Calculated properties

- monoclinic GeN2OSi (Cc, no. 9): DFT-PBEsol calculated minimum direct band gap 3.615 eV